At the rev-vdW-DF2 level, the reaction Rh(cod)(Cp)* + H* → Rh(cod)* + CpH* on Rh(211) (cod: 1,5-cyclooctadiene) (remark: this method missed its lab check; the saddle is only one stage's, and another may be higher; a lower path, on which other bonds change too, may exist; DFT didn't follow the whole path) shows a transition-state energy relative to the separately adsorbed reactants of 0.94 eV.

At the r2SCAN+rVV10 level, the initially clean (0001) facet of α-phase Al₂O₃ with HF adsorbed to a surface density of 0.7 × 10¹⁴ molecules/cm² (1.37 nm² surface cell) shows a vacuum-level shift ΔE_vac from the unmodified surface, with the slab-interior potential as reference of 0.59 eV.

At the optB88-vdW//rev-vdW-DF2 level, the reaction HCOOH* → HCO* + OH* on Ru(0001) precovered with 1.3 (EtCp) per nm² (surface cell area 1.59 nm²) (remark: the same calculation in rev-vdW-DF2 missed its lab check on clean surfaces' barriers; an adsorbed state may be short-lived) shows an activation barrier for the back reaction starting from separately adsorbed products of 0.80 eV.

According to LC-ωPBE-D3(BJ)/SMD//B3LYP-D4, the aqueous GeH₃-SnH₃ + HF₂⁻ reaction (Ge–Sn cleavage, GeSn cluster model) (microsolvated by 3 additional H2O, c(etchant) = 1 mol/L, direct path without an adduct) (remark: this method missed its lab check) has a complexation free energy at 25 °C (reactant complex minus separated reactants) of 28.5 kJ/mol, a Gibbs energy of the first intermediate relative to the separated reactants (with the bond broken and a new group on the center, 25 °C) of 136.0 kJ/mol, a second-intermediate free energy referenced to the free reactants (bond broken, entering group bonded to the centre, 25 °C) of 138.0 kJ/mol, a ΔG(TS3, H transfer) vs. separated reactants at 25 °C of 138.2 kJ/mol and a Gibbs free energy change from the separated reactants to the product complex at 25 °C of 47.6 kJ/mol.

At the HSE06 ΔSCF on r2SCAN geometries level, Pt on Ga's site in InGaZnO4 (P2/m) (Ga and Zn ordered in rows, charge -1, atom: O with 1 Ga at 1.81 Å, 2 Zn at 1.98 to 2.23 Å and 1 Pt at 2.03 Å, 2.0 Å from the defect) (remark: such values missed their lab check) shows an O 1s BE shift referenced to the same crystallographic site in the pristine host of -0.64 eV and an O 1s core-level shift with respect to the site-averaged pristine bulk value of -0.37 eV.

According to DFT (PBEsol), the band of the bend of H bonded to two Si (one mode per cell) at the reacting site after the step SiH2Cl* → SiH* + HCl(g) (at two bonded surface atoms (Ge-SiH2Cl and Ge-H)) on Si(110) surface with all other sites capped by H (cell area 1.3 nm²) (remark: not checked against measurements; the product may have lower forms) has an I_IR per cell (E ⊥ surface) of 2.1 km/mol.

At the r2SCAN+rVV10 level, monoclinic (P21/c) Hf0.5Zr0.5O2 with Sr on 6.25% of the cation sites and compensating vacancies on 3.12% of the O sites (clamped to the polar phase's (111) plane at 0% biaxial strain, in its own lowest orientation, one quasi-random Hf15Zr15Sr2O62 cell) (remark: not checked against measurements; the monoclinic phase is strongly distorted) shows a ⟨ε^S⟩, static relative permittivity of 22.5, a static out-of-plane κ at fixed strain, long axis ≈55° and twofold axis ≈55° from the film normal, normal within its acute angle of 20.8, an average high-frequency dielectric constant ε_∞ of 4.60, an ε_min^S (static, smallest principal value) of 17.1, an intermediate principal value of the clamped static dielectric tensor of 22.1 and a highest principal component of the static clamped-strain permittivity of 28.2.

According to transition-state theory on ωB97M-V//r2SCAN+rVV10, TaCl5 adsorbed on a full inhibitor layer of (dimethylamino)trimethylsilane (bound by SiMe3(NMe2) + H* → SiC3H9* + C2H7N; 2.8 per nm²) on a-SiO₂ (4.1 OH/nm²) (1.45 nm² supercell) (remark: not checked against measurements; one patch of a glass that a learned potential made; the slab has a lower form; with estimated vibrations) has a log10 of the rate constant for non-dissociative desorption in s⁻¹ at 250 °C of 12.1 and a log10 of the rate constant for non-dissociative desorption in s⁻¹ at 400 °C of 13.1.

According to PBE0-D3(BJ), the gas-phase reaction TiF3Cl → TiF2Cl + F has a d(Ti-F) to the leaving ligand in the reactant of 1.737 Å, a total bond order to the leaving ligand (Wiberg-Mayer analysis) of 0.92, a relaxed bond stiffness (inverse compliance) of the bond being cleaved of 476 N/m, a sum of Bader atomic charges over the leaving ligand in the reactant of -0.61 e and an electronic dissociation energy to unrelaxed fragments of 569 kJ/mol.

According to optB88-vdW//r2SCAN+rVV10, 3-hexyne adsorbed on a-MoO₃ with 4.1 OH/nm² (Mo native oxide model) (1.46 nm² supercell) (remark: not checked against measurements; one patch of a glass that a learned potential made) has an adsorption energy for molecular (undissociated) adsorption, negative if favorable of -0.71 eV.

At the r2SCAN with semicore states level, an O atom (bonded to 3 In and 1 Ga at 1.91 to 2.35 Å) in amorphous In-Ga-Zn-O (In:Ga:Zn = 3:2:1) (undefected host, quenched structure no. 2) (remark: such values missed their lab check; a learned potential made the glass) shows a C_Q (e²qQ/h) of ¹⁷O of 1.63 MHz.

At the HSE06 on r2SCAN geometries level, an O atom (bonded to 2 In, 1 Ga and 1 Zn; 3.02 Å from the defect) at an O vacancy holding one H (charge +1; as H on metal; the missing O was bonded to 1 In, 1 Ga and 2 Zn; nearest metals In at 2.0 Å, Zn at 2.3 Å, Zn at 2.4 Å, Ga at 2.7 Å and Zn at 3.5 Å) in amorphous In-Ga-Zn oxide (In:Ga:Zn = 1:1:2) (remark: such values missed their lab check; a learned potential made the glass; includes a lasting rearrangement of the glass) shows a C_Q (e²qQ/h) of ¹⁷O of -3.95 MHz.

At the r2SCAN+rVV10 level, H2O adsorbed on a full inhibitor layer of 3-hexyne (bound by hexyne + H* → C6H11*; 2.5 per nm²) on amorphous HfO2 with 6.7 OH per nm² (1.19 nm² cell) (remark: one patch of a glass that a learned potential made) shows a nearest-neighbor distance from the molecule's O to surface Hf of 2.33 Å, a nearest-neighbor distance from the molecule's H to surface O of 1.77 Å and a net Bader charge of the adsorbed molecule of 0.00 e.

At the rev-vdW-DF2 level, B₂H₆ adsorbed on Ir(111)-(2×2)-O with 0.25 ML O in fcc hollows (molecular adsorption, coverage 0.98 nm⁻²) (remark: not checked against measurements; at best metastable, as a reacted form is lower in r2SCAN+rVV10) shows an adsorbate binding energy E_b (more negative = stronger binding) of -0.75 eV.

At the RPBE//rev-vdW-DF2 level, BH₃* + Br* → BH₂* + HBr* on Mo(110) (remark: not checked against measurements) shows a ΔE_r (each adsorbed species calculated separately) of 2.29 eV.

At the LAK on r2SCAN geometries level, bulk InAs (F-43m) in which S substitutes for 6.25% of the As (N_S = 1.1×10²¹ cm⁻³) (ordered neutral dopants, r2SCAN+rVV10 lattice parameters of the pristine host, spin-orbit coupling neglected) (remark: not checked against measurements) shows a rigid-band E_F − E_CBM of the pure host at equal electron concentration of 1.318 eV and a rigid-band density of states at the Fermi level of the undoped host at the same electron concentration of 5.4e+21 per eV per cm³.